Calculated properties

## L12 Pt3Fe (Pm-3m, #221)
r2SCAN+DMFT at 600 K with a fixed double counting, paramagnetic results
paramagnet's gap by DMFT: 0.0 eV
instantaneous local moment by DMFT: 3.018 μB
lasting local moment by DMFT: 2.86 μB

## ZnMn3C (Pm-3m, #221)
r2SCAN+DMFT at 600 K with a fixed double counting, paramagnetic results
paramagnet's gap by DMFT: 0.0 eV
largest instantaneous local moment along one axis by DMFT: 2.82 μB
paramagnet's largest lasting local moment along one axis by DMFT: 2.24 μB